Relaxed structures from a DFT study of these cases:
- O on C's site with added H near the interface of SiO2 on the polar faces of 4H-SiC
- O on C's site near the interface of SiO2 on the polar faces of 4H-SiC

They can include metastable forms and reference structures, such as a clean host or a free molecule. Learned potentials proposed many of the starting structures, and made any amorphous part.

A periodic cell (C90H8O64Si120, charge +1, net moment 1 μB), relaxed in HSE06:
282
Lattice="11.0972 0 0 -0.4268 11.089 0 -0.8096 0.6209 25.9901" pbc="T T T"
C 4.061 4.634 0.505
C 4.934 1.634 0.648
C 3.17 7.624 0.627
C 7.965 1.044 0.731
C 0.97 5.299 0.725
C 6.158 6.862 0.701
C 8.276 9.028 0.704
C 10.852 0.11 0.768
C 1.887 2.38 0.761
C 10.014 3.05 0.793
C 7.034 3.89 0.777
C 9.186 6.067 0.807
C 0.183 8.287 0.807
C 5.307 9.815 0.781
C 2.318 10.559 0.76
Si 3.628 2.898 1.227
Si 2.753 5.852 1.166
Si 6.598 2.174 1.344
Si 5.738 5.13 1.287
Si 7.855 7.32 1.347
Si 4.878 8.084 1.326
Si 1.895 8.817 1.339
Si 7.037 10.324 1.265
Si 1.459 0.659 1.377
Si 0.606 3.577 1.383
Si 8.739 4.319 1.387
Si -0.224 6.583 1.438
Si 9.983 9.497 1.376
Si 4.035 11.041 1.355
Si 9.636 1.361 1.495
C 2.752 5.845 3.12
C 6.599 2.151 3.231
C 3.62 2.899 3.156
C 5.73 5.112 3.19
C 7.878 7.318 3.234
C 4.881 8.069 3.211
C 1.904 8.803 3.228
C 7.038 10.309 3.186
C 4.036 11.033 3.235
C 1.469 0.665 3.258
C 9.607 1.384 3.33
C 0.618 3.607 3.262
C 8.738 4.36 3.259
C -0.219 6.57 3.293
C 10.001 9.519 3.261
Si 6.175 0.425 3.841
Si 3.185 1.177 3.838
Si 5.312 3.389 3.823
Si 2.339 4.129 3.804
Si 7.439 5.593 3.847
Si 4.45 6.34 3.814
Si 1.499 7.071 3.846
Si 6.594 8.57 3.826
Si 3.607 9.299 3.845
Si 0.213 1.893 3.914
Si 8.308 2.634 3.87
Si 10.447 4.843 3.888
Si 9.583 7.802 3.884
Si 0.621 10.024 3.873
Si 8.728 10.748 3.892
C 6.175 0.413 5.734
C 3.183 1.171 5.741
C 8.315 2.635 5.746
C 5.316 3.384 5.725
C 2.338 4.133 5.713
C 7.444 5.595 5.745
C 4.457 6.341 5.726
C 1.496 7.073 5.748
C 6.592 8.565 5.732
C 3.607 9.289 5.736
C 0.205 1.895 5.794
C 10.445 4.849 5.772
C 9.586 7.806 5.771
C 0.624 10.028 5.774
C 8.726 10.753 5.778
Si 6.604 2.142 6.319
Si 3.607 2.9 6.336
Si 5.732 5.109 6.349
Si 4.036 11.012 6.335
Si 1.486 0.667 6.392
Si 9.582 1.395 6.374
Si 0.644 3.628 6.371
Si 8.73 4.36 6.363
Si 2.765 5.843 6.372
Si -0.213 6.578 6.365
Si 7.866 7.327 6.355
Si 4.886 8.066 6.358
Si 1.911 8.797 6.379
Si 10.012 9.531 6.392
Si 7.016 10.277 6.383
C 6.623 2.139 8.192
C 3.598 2.904 8.23
C 5.728 5.109 8.246
C -0.209 6.582 8.248
C 7.862 7.334 8.237
C 4.029 10.988 8.225
C 1.485 0.671 8.294
C 9.578 1.391 8.257
C 0.652 3.626 8.26
C 8.733 4.356 8.255
C 2.765 5.838 8.283
C 4.889 8.067 8.266
C 1.912 8.799 8.281
C 10.012 9.537 8.282
C 7.012 10.285 8.287
Si 4.897 1.648 8.656
Si 10.046 3.104 8.843
Si 6.992 3.852 8.822
Si 9.164 6.116 8.819
Si 7.87 0.925 8.899
Si 1.924 2.401 8.911
Si 4.037 4.598 8.906
Si 1.056 5.346 8.905
Si 6.165 6.833 8.882
Si 3.192 7.564 8.91
Si 0.201 8.303 8.895
Si 8.296 9.049 8.897
Si 5.305 9.792 8.906
Si 2.341 10.527 8.9
Si -0.663 11.268 8.902
C 10.062 3.088 10.71
C 6.95 3.819 10.69
C 9.156 6.116 10.671
C 7.832 0.935 10.829
C 1.952 2.397 10.836
C 4.052 4.565 10.832
C 1.056 5.34 10.819
C 6.16 6.839 10.786
C 3.198 7.56 10.822
C 0.199 8.303 10.789
C 8.29 9.051 10.797
C 5.295 9.832 10.83
C 2.355 10.557 10.807
C -0.676 11.279 10.8
Si 8.733 4.345 11.092
O 4.864 1.659 11.347
Si 1.464 0.676 11.419
Si 5.771 5.101 11.401
Si -0.257 6.561 11.395
Si 7.882 7.301 11.389
Si 1.904 8.797 11.424
Si 10.012 9.544 11.397
Si 9.581 1.432 11.464
Si 6.644 2.184 11.539
Si 0.613 3.623 11.463
Si 2.763 5.834 11.461
Si 4.894 8.068 11.473
Si 7.02 10.281 11.451
Si 3.568 2.932 11.603
Si 4.006 10.961 11.571
C 8.732 4.33 12.817
C 1.476 0.678 13.273
C 5.817 5.082 13.278
C -0.287 6.532 13.293
C 7.9 7.268 13.281
C 1.879 8.798 13.296
C 10.015 9.558 13.264
C 7.018 10.28 13.336
C 9.58 1.451 13.437
C 6.627 2.181 13.43
C 0.563 3.625 13.412
C 2.783 5.856 13.363
C 4.916 8.057 13.411
C 4.014 10.97 13.449
C 3.573 2.931 13.515
Si 10.193 4.796 13.84
Si 7.641 5.439 13.797
Si 9.594 7.814 13.849
Si 8.37 2.887 13.905
Si 4.553 6.3 13.934
Si 1.417 7.072 13.896
Si 0.613 10.044 13.893
Si 8.731 10.77 13.94
Si 6.176 0.418 14.007
Si 3.147 1.143 14.003
Si 0.222 1.872 14.003
Si 5.353 3.43 14.005
Si 6.665 8.521 13.968
Si 2.227 4.211 14.076
Si 3.548 9.198 14.066
C 8.731 4.418 15.137
H 1.261 7.144 15.343
O 9.537 7.941 15.476
O 0.66 10.214 15.533
O 6.059 0.432 15.611
O 2.938 1.022 15.621
O 5.522 3.648 15.622
O 4.788 6.168 15.557
O 6.991 8.556 15.592
O 8.734 10.504 15.564
O 0.422 1.658 15.656
O 1.954 4.503 15.676
O 3.311 8.927 15.669
Si 8.486 8.995 16.138
Si 1.508 0.539 16.243
H 8.721 4.465 16.222
Si 5.172 4.934 16.549
H 10.399 1.81 17.112
Si 2.373 5.143 17.119
O 2.419 6.756 17.102
Si 3.062 8.246 17.141
Si 6.217 0.747 17.179
O 7.45 1.77 17.33
O 3.855 4.577 17.403
O 6.247 5.302 17.682
O 8.74 8.937 17.701
O 4.882 1.466 17.756
O 4.523 8.185 17.806
O 1.2 11.492 17.836
O 6.058 10.402 17.886
O 10.013 1.56 17.958
O 2.07 9.107 18.077
O 1.486 4.588 18.343
Si 8.6 2.164 18.398
O 8.696 3.786 18.51
O 8.932 6.48 18.718
Si 5.561 9.066 18.663
Si 8.375 7.984 18.953
Si 1.461 10.322 18.96
O 6.765 8.07 19.059
Si 4.54 2.219 19.156
O 2.979 2.607 19.274
Si 5.865 5.043 19.282
O 5.467 3.489 19.42
Si 8.686 5.073 19.497
Si 1.874 3.706 19.666
O 0.05 10.016 19.663
O 8.166 1.462 19.787
H 4.815 5.936 19.76
O 4.833 9.553 20.002
O 0.524 2.998 20.202
O 7.214 5.226 20.153
O 2.492 10.667 20.177
O 4.947 1.162 20.295
O 9.033 8.595 20.276
O 9.785 4.849 20.646
Si 4.042 10.768 20.687
Si 10.078 9.689 20.829
O 2.432 4.654 20.881
Si 8.667 1.167 21.288
Si -0.518 3.597 21.302
O 9.24 10.98 21.319
O 9.532 2.464 21.741
O 1.054 6.699 21.76
O -0.243 9.015 22.078
O 7.343 0.936 22.209
Si 1.652 5.249 22.179
O 4.512 10.681 22.232
O 0.411 4.22 22.493
Si 0.196 7.634 22.763
Si 5.622 11.529 23.071
O 9.974 6.789 23.217
O 2.533 5.505 23.51
O 5.227 1.573 23.843
O 1.147 7.918 24.047
O 8.831 4.462 24.122
O 4.113 3.701 24.231
O 9.762 2.033 24.332
O 5.079 5.993 24.318
O 3.936 8.184 24.277
O 6.678 8.248 24.291
O 2.383 10.116 24.341
O 8.712 10.377 24.348
O 6.166 10.653 24.302
O 0 11.247 24.342
O 2.626 1.583 24.373
Si 9.592 5.877 24.484
Si 3.681 5.177 24.607
Si 4.077 2.206 24.752
Si 5.32 7.515 24.823
Si 2.441 8.563 24.767
Si 7.317 9.673 24.838
Si 1.5 11.322 24.906
Si 9.633 11.628 24.895
Si 8.799 3.121 25.058
O 7.451 2.141 25.348
O -0.098 5.665 25.306
O 8.558 6.767 25.367
H 0.993 3.009 25.657
H 6.256 4.501 25.673
H -0.65 8.861 25.703
H 4.468 10.446 25.679

A periodic cell (C90H9O64Si120, charge -1), relaxed in r2SCAN:
283
Lattice="11.0972 0 0 -0.4268 11.089 0 -0.8096 0.6209 25.9901" pbc="T T T"
C 4.06 4.642 0.481
C 4.93 1.639 0.623
C 3.171 7.632 0.605
C 10.848 0.113 0.74
C 7.96 1.043 0.713
C 1.882 2.386 0.73
C 0.97 5.305 0.705
C 6.159 6.868 0.676
C 8.277 9.028 0.683
C 2.316 10.564 0.731
C 10.009 3.054 0.759
C 7.031 3.894 0.751
C 9.182 6.07 0.794
C 0.182 8.292 0.781
C 5.304 9.818 0.76
Si 2.753 5.861 1.147
Si 3.622 2.903 1.209
Si 6.596 2.178 1.324
Si 5.738 5.136 1.272
Si 7.853 7.324 1.337
Si 4.878 8.089 1.314
Si 1.894 8.822 1.321
Si 7.034 10.322 1.252
Si 4.033 11.045 1.338
Si 1.456 0.665 1.355
Si 0.6 3.582 1.357
Si 8.735 4.321 1.37
Si -0.227 6.588 1.417
Si 9.983 9.502 1.361
Si 9.632 1.367 1.473
C 3.615 2.906 3.13
C 2.749 5.856 3.093
C 1.465 0.671 3.231
C 6.596 2.154 3.206
C 0.609 3.612 3.229
C 8.733 4.361 3.238
C 5.729 5.119 3.168
C 7.874 7.323 3.216
C 4.879 8.074 3.195
C 1.903 8.81 3.206
C 9.999 9.525 3.24
C 7.036 10.313 3.17
C 4.035 11.037 3.212
C 9.602 1.39 3.306
C -0.224 6.577 3.269
Si 6.173 0.431 3.836
Si 3.181 1.18 3.824
Si 5.311 3.394 3.81
Si 2.327 4.142 3.779
Si 7.438 5.598 3.841
Si 4.448 6.344 3.807
Si 1.494 7.08 3.836
Si 6.591 8.574 3.826
Si 3.605 9.306 3.843
Si 0.21 1.9 3.902
Si 8.303 2.637 3.867
Si 10.44 4.849 3.876
Si 9.58 7.809 3.876
Si 0.619 10.03 3.864
Si 8.726 10.755 3.886
C 6.175 0.418 5.724
C 3.182 1.177 5.715
C 8.308 2.638 5.741
C 5.314 3.388 5.7
C 2.317 4.156 5.665
C 7.442 5.599 5.73
C 4.454 6.345 5.712
C 1.49 7.086 5.731
C 6.591 8.569 5.726
C 3.607 9.299 5.732
C 0.203 1.902 5.775
C 10.435 4.857 5.754
C 9.582 7.814 5.755
C 0.623 10.033 5.755
C 8.726 10.76 5.766
Si 6.599 2.145 6.335
Si 3.58 2.93 6.29
Si 4.036 11.02 6.349
Si 1.487 0.671 6.388
Si 9.584 1.401 6.384
Si 0.635 3.639 6.368
Si 8.725 4.364 6.374
Si 5.732 5.11 6.351
Si 2.757 5.854 6.368
Si -0.22 6.587 6.365
Si 7.865 7.329 6.362
Si 4.885 8.068 6.369
Si 1.909 8.806 6.388
Si 10.013 9.537 6.395
Si 7.017 10.282 6.392
C 3.553 2.952 8.124
C 6.596 2.132 8.206
C 0.641 3.638 8.242
C 5.732 5.105 8.235
C -0.216 6.592 8.235
C 7.865 7.332 8.236
C 4.041 11.02 8.236
C 1.492 0.671 8.273
C 9.582 1.396 8.256
C 8.725 4.355 8.253
C 2.757 5.853 8.262
C 4.89 8.067 8.264
C 1.918 8.811 8.28
C 10.018 9.541 8.277
C 7.02 10.283 8.288
Si 4.827 1.721 8.672
Si 9.164 6.109 8.836
Si 7.877 0.923 8.925
Si 1.919 2.409 8.895
Si 10.047 3.113 8.87
Si 6.985 3.839 8.855
Si 4.028 4.608 8.897
Si 1.051 5.357 8.908
Si 6.167 6.823 8.896
Si 3.191 7.566 8.934
Si 0.209 8.308 8.905
Si 8.306 9.045 8.909
Si 5.313 9.79 8.93
Si 2.359 10.541 8.924
Si -0.648 11.272 8.912
H 4.561 2.01 10.045
C 10.078 3.1 10.726
C 6.96 3.76 10.723
C 9.161 6.096 10.686
C 7.935 0.898 10.842
C 1.907 2.369 10.779
C 4.072 4.626 10.788
C 1.039 5.369 10.795
C 6.184 6.792 10.795
C 3.199 7.554 10.834
C 0.22 8.306 10.796
C 8.323 9.026 10.803
C 5.345 9.737 10.84
C 2.42 10.559 10.828
C -0.621 11.266 10.806
Si 8.739 4.315 11.131
Si 1.525 0.68 11.422
Si 5.772 5.048 11.409
Si -0.248 6.561 11.402
Si 7.892 7.28 11.401
Si 1.938 8.8 11.436
Si 10.04 9.542 11.407
O 5.275 1.28 11.52
Si 9.646 1.429 11.464
Si 0.695 3.651 11.51
Si 2.745 5.782 11.509
Si 4.91 8.012 11.476
Si 7.055 10.255 11.454
Si 6.715 2.087 11.608
Si 4.11 10.897 11.628
Si 3.167 3.321 11.784
C 8.743 4.327 12.858
C 1.509 0.684 13.289
C 5.819 5.061 13.299
C -0.27 6.535 13.309
C 7.915 7.263 13.299
C 1.891 8.797 13.313
C 10.034 9.555 13.28
C 7.042 10.267 13.346
C 2.803 5.906 13.422
C 4.938 8.035 13.428
C 9.616 1.443 13.453
C 6.704 2.169 13.512
C 0.54 3.623 13.46
C 4.033 10.905 13.515
C 3.629 2.892 13.591
Si 7.643 5.43 13.824
Si 10.207 4.797 13.878
Si 1.431 7.081 13.932
Si 9.611 7.81 13.862
Si 0.638 10.047 13.899
Si 8.752 10.774 13.945
Si 6.195 0.401 14.028
Si 3.198 1.124 14.017
Si 0.245 1.878 14.021
Si 8.409 2.884 13.958
Si 5.386 3.392 14.025
Si 2.25 4.202 13.998
Si 4.561 6.291 13.96
Si 6.675 8.513 13.976
Si 3.564 9.171 14.089
C 8.748 4.441 15.186
H 1.228 7.181 15.376
O 9.546 7.943 15.498
O 2.973 0.994 15.65
O 4.809 6.16 15.596
O 6.994 8.557 15.616
O 0.675 10.199 15.553
O 8.747 10.514 15.584
O 5.661 11.45 15.647
O 0.44 1.645 15.689
O 5.565 3.629 15.658
O 1.956 4.507 15.661
O 3.321 8.886 15.7
Si 8.492 9.002 16.144
Si 1.537 0.528 16.247
H 8.738 4.503 16.271
Si 5.183 4.91 16.563
H 10.42 1.748 17.106
Si 2.379 5.102 17.095
Si 6.23 0.728 17.191
O 2.432 6.721 17.163
Si 3.075 8.207 17.158
O 7.455 1.77 17.337
O 3.865 4.542 17.428
O 6.253 5.29 17.716
O 8.742 8.952 17.72
O 4.894 1.454 17.773
O 4.541 8.157 17.832
O 1.22 11.487 17.854
O 10.029 1.543 17.97
O 6.076 10.403 17.952
O 2.096 9.085 18.111
O 1.486 4.541 18.335
Si 8.614 2.154 18.392
O 8.714 3.775 18.535
O 8.941 6.478 18.722
Si 5.568 9.047 18.685
Si 8.384 7.985 18.957
Si 1.477 10.313 18.962
O 6.775 8.055 19.094
Si 4.556 2.203 19.171
O 2.991 2.575 19.315
Si 5.872 5.032 19.303
O 5.478 3.475 19.465
Si 8.694 5.073 19.502
Si 1.877 3.683 19.659
O 0.056 10.011 19.661
O 8.165 1.451 19.784
H 4.825 5.921 19.8
O 4.827 9.515 20.032
O 0.526 2.978 20.221
O 7.228 5.219 20.176
O 2.491 10.662 20.203
O 4.973 1.138 20.309
O 9.044 8.587 20.293
O 9.806 4.867 20.653
Si 4.046 10.748 20.697
Si 10.086 9.695 20.826
O 2.427 4.646 20.878
Si 8.667 1.169 21.284
Si -0.518 3.6 21.304
O 9.252 10.99 21.325
O 9.513 2.48 21.74
O 1.046 6.704 21.741
O -0.23 9.037 22.086
O 7.346 0.931 22.211
Si 1.647 5.253 22.167
O 4.509 10.664 22.25
O 0.407 4.226 22.505
Si 0.193 7.64 22.75
Si 5.62 11.528 23.07
O 9.959 6.802 23.186
O 2.532 5.529 23.495
O 5.225 1.587 23.823
O 1.142 7.912 24.04
O 8.828 4.464 24.078
O 4.097 3.708 24.2
O 3.936 8.186 24.248
O 2.622 1.584 24.341
O 9.769 2.039 24.303
O 5.083 5.996 24.29
O 6.676 8.256 24.254
O 2.38 10.117 24.308
O 8.708 10.38 24.313
O 6.161 10.664 24.311
O -0.002 11.244 24.31
Si 9.584 5.881 24.454
Si 3.678 5.186 24.591
Si 4.07 2.214 24.734
Si 2.442 8.564 24.75
Si 5.322 7.519 24.801
Si 7.318 9.675 24.824
Si 1.498 11.322 24.881
Si 9.632 11.63 24.87
Si 8.796 3.126 25.026
O 7.446 2.142 25.302
O -0.098 5.67 25.264
O 8.541 6.768 25.333
H 0.989 3.017 25.625
H 6.255 4.503 25.647
H -0.651 8.866 25.676
H 4.463 10.447 25.658

A periodic cell (C90H9O64Si120, charge -1), relaxed in r2SCAN:
283
Lattice="11.0972 0 0 -0.4268 11.089 0 -0.8096 0.6209 25.9901" pbc="T T T"
C 4.064 4.624 0.492
C 4.932 1.624 0.628
C 3.172 7.612 0.608
C 10.851 0.097 0.743
C 7.963 1.028 0.716
C 1.887 2.37 0.739
C 0.973 5.289 0.711
C 6.163 6.849 0.678
C 8.278 9.013 0.683
C 2.317 10.547 0.735
C 10.015 3.04 0.767
C 7.036 3.877 0.757
C 9.184 6.053 0.798
C 0.181 8.274 0.78
C 5.305 9.803 0.76
Si 3.626 2.887 1.221
Si 2.756 5.841 1.157
Si 6.598 2.163 1.33
Si 5.743 5.117 1.28
Si 7.856 7.308 1.34
Si 4.882 8.071 1.313
Si 1.893 8.804 1.321
Si 7.035 10.307 1.253
Si 4.034 11.029 1.342
Si 1.459 0.649 1.361
Si 0.607 3.566 1.369
Si 8.739 4.305 1.377
Si -0.225 6.572 1.422
Si 9.984 9.486 1.363
Si 9.634 1.351 1.478
C 3.621 2.887 3.142
C 2.752 5.831 3.106
C 1.468 0.656 3.237
C 6.598 2.139 3.213
C 0.619 3.596 3.243
C 8.738 4.345 3.246
C 5.733 5.098 3.176
C 7.878 7.306 3.22
C 4.884 8.053 3.19
C 1.9 8.79 3.203
C 10.001 9.508 3.242
C 7.038 10.298 3.169
C 4.035 11.02 3.216
C 9.605 1.375 3.31
C -0.222 6.559 3.272
Si 6.175 0.415 3.839
Si 3.184 1.166 3.836
Si 5.313 3.374 3.827
Si 2.34 4.114 3.807
Si 7.44 5.582 3.848
Si 4.452 6.325 3.81
Si 1.497 7.058 3.837
Si 6.593 8.559 3.825
Si 3.605 9.28 3.83
Si 0.212 1.884 3.91
Si 8.304 2.621 3.876
Si 10.447 4.831 3.883
Si 9.584 7.793 3.88
Si 0.621 10.014 3.866
Si 8.728 10.74 3.887
C 6.173 0.403 5.723
C 3.184 1.159 5.729
C 8.306 2.623 5.748
C 5.318 3.37 5.722
C 2.343 4.115 5.71
C 7.446 5.585 5.739
C 4.459 6.323 5.712
C 1.493 7.057 5.728
C 6.592 8.555 5.724
C 3.603 9.261 5.702
C 0.202 1.888 5.783
C 10.447 4.838 5.76
C 9.587 7.799 5.761
C 0.625 10.02 5.759
C 8.728 10.747 5.766
Si 4.03 10.979 6.322
Si 1.486 0.662 6.396
Si 9.58 1.389 6.387
Si 6.591 2.128 6.356
Si 3.617 2.881 6.369
Si 0.647 3.618 6.381
Si 8.732 4.35 6.371
Si 5.733 5.095 6.362
Si 2.765 5.83 6.372
Si -0.214 6.568 6.368
Si 7.867 7.319 6.363
Si 4.884 8.048 6.357
Si 1.909 8.781 6.373
Si 10.014 9.526 6.397
Si 7.016 10.273 6.387
C 6.594 2.125 8.227
C 8.738 4.352 8.247
C 5.733 5.098 8.25
C -0.21 6.576 8.242
C 7.865 7.333 8.238
C 4.89 8.045 8.25
C 4.015 10.93 8.163
C 1.485 0.672 8.288
C 9.575 1.391 8.264
C 3.62 2.881 8.259
C 0.658 3.62 8.263
C 2.764 5.831 8.267
C 1.902 8.782 8.26
C 10.015 9.538 8.28
C 7.014 10.284 8.28
Si 4.873 1.557 8.742
Si 9.166 6.114 8.832
Si 7.857 0.929 8.929
Si 1.943 2.399 8.938
Si 10.05 3.107 8.859
Si 7.001 3.847 8.854
Si 4.036 4.602 8.932
Si 1.061 5.345 8.913
Si 6.167 6.823 8.898
Si 3.189 7.561 8.913
Si 0.199 8.298 8.905
Si 8.297 9.055 8.909
Si 5.305 9.77 8.905
Si 2.333 10.508 8.898
Si -0.659 11.273 8.915
H 4.753 1.027 10.195
C 10.082 3.11 10.725
C 7.048 3.903 10.704
C 9.177 6.147 10.684
C 4.027 4.697 10.836
C 1.058 5.36 10.825
C 6.174 6.84 10.794
C 3.186 7.596 10.818
C 0.192 8.304 10.794
C 8.296 9.078 10.804
C 5.327 9.754 10.805
C 2.292 10.509 10.784
C -0.665 11.303 10.811
C 7.812 0.975 10.855
C 2.002 2.423 10.86
Si 8.775 4.392 11.128
Si 1.508 0.693 11.421
Si 5.785 5.12 11.404
Si -0.25 6.585 11.405
Si 7.883 7.325 11.395
Si 1.904 8.821 11.432
Si 10.02 9.562 11.404
Si 6.994 10.307 11.447
Si 9.579 1.451 11.474
O 5.072 2.404 11.505
Si 0.645 3.636 11.476
Si 2.757 5.899 11.467
Si 4.894 8.081 11.476
Si 6.695 2.311 11.613
Si 3.983 10.851 11.551
Si 3.602 3.075 11.662
C 8.76 4.355 12.858
C 1.494 0.696 13.284
C 5.826 5.097 13.301
C -0.274 6.56 13.311
C 7.911 7.292 13.295
C 1.874 8.819 13.31
C 10.022 9.581 13.278
C 7.023 10.296 13.341
C 0.576 3.65 13.432
C 2.779 5.891 13.387
C 4.927 8.066 13.421
C 9.605 1.472 13.454
C 6.695 2.209 13.522
C 4.024 10.98 13.469
C 3.558 2.986 13.586
Si 7.653 5.463 13.82
Si 10.217 4.828 13.873
Si 4.556 6.322 13.946
Si 1.423 7.109 13.922
Si 9.604 7.839 13.857
Si 0.624 10.063 13.903
Si 8.734 10.795 13.941
Si 6.178 0.442 13.997
Si 3.179 1.17 13.993
Si 0.244 1.891 14.005
Si 8.406 2.91 13.961
Si 5.368 3.438 14.031
Si 6.662 8.541 13.972
Si 3.561 9.234 14.046
Si 2.231 4.239 14.105
C 8.77 4.46 15.186
H 1.255 7.173 15.37
O 9.542 7.967 15.494
O 6.059 0.398 15.62
O 2.965 1.033 15.63
O 4.76 6.185 15.587
O 6.987 8.577 15.613
O 0.665 10.231 15.556
O 8.733 10.537 15.58
O 0.437 1.683 15.675
O 5.539 3.667 15.665
O 1.928 4.538 15.714
O 3.305 8.897 15.671
Si 8.484 9.024 16.14
Si 1.534 0.561 16.239
H 8.761 4.52 16.271
Si 5.165 4.952 16.566
H 10.403 1.77 17.095
Si 2.369 5.153 17.148
Si 3.07 8.249 17.138
Si 6.219 0.745 17.166
O 2.409 6.764 17.183
O 7.445 1.786 17.325
O 3.854 4.584 17.443
O 6.241 5.338 17.709
O 8.74 8.969 17.714
O 1.64 0.439 17.847
O 4.886 1.462 17.769
O 4.536 8.18 17.815
O 6.078 10.416 17.918
O 10.019 1.563 17.961
O 2.101 9.133 18.096
Si 8.6 2.166 18.386
O 1.479 4.578 18.375
O 8.697 3.788 18.53
O 8.937 6.492 18.715
Si 5.566 9.07 18.664
Si 8.38 8 18.949
Si 1.475 10.351 18.954
O 6.77 8.075 19.083
Si 4.559 2.222 19.164
O 2.994 2.599 19.306
Si 5.869 5.058 19.298
O 5.486 3.496 19.436
Si 8.69 5.087 19.498
Si 1.879 3.693 19.682
O 0.059 10.035 19.658
O 8.159 1.458 19.778
H 4.818 5.935 19.806
O 4.827 9.551 20.006
O 0.528 2.981 20.231
O 7.224 5.241 20.171
O 2.491 10.7 20.193
O 4.975 1.17 20.313
O 9.045 8.6 20.283
O 9.805 4.873 20.644
Si 4.046 10.775 20.688
Si 10.088 9.705 20.821
O 2.434 4.64 20.907
Si 8.662 1.174 21.279
Si -0.525 3.607 21.307
O 9.252 10.998 21.32
O 9.503 2.489 21.736
O 1.046 6.701 21.748
O -0.233 9.034 22.077
O 7.344 0.932 22.209
Si 1.643 5.253 22.187
O 4.507 10.673 22.24
O 0.396 4.23 22.512
Si 0.188 7.641 22.752
Si 5.621 11.525 23.071
O 9.958 6.797 23.192
O 2.522 5.527 23.517
O 5.229 1.58 23.833
O 1.137 7.913 24.04
O 8.836 4.451 24.082
O 4.083 3.694 24.2
O 2.623 1.568 24.344
O 9.775 2.025 24.305
O 5.081 5.977 24.293
O 3.937 8.168 24.251
O 6.675 8.24 24.255
O 2.389 10.103 24.315
O 8.708 10.368 24.314
O 6.163 10.648 24.301
O 0 11.225 24.312
Si 9.588 5.871 24.459
Si 3.676 5.172 24.603
Si 4.069 2.201 24.74
Si 5.324 7.501 24.804
Si 2.443 8.549 24.754
Si 7.318 9.66 24.823
Si 1.5 11.306 24.886
Si 9.635 11.615 24.872
Si 8.804 3.113 25.032
O 7.454 2.128 25.306
O -0.095 5.661 25.269
O 8.54 6.752 25.338
H 0.995 3.004 25.634
H 6.261 4.489 25.652
H -0.656 8.846 25.675
H 4.464 10.434 25.658
